{"compound": "Ge2Ga2O5", "space_group": "P-3m1", "method": "DFT-LDA", "mean electron effective mass [m_e]": 0.98}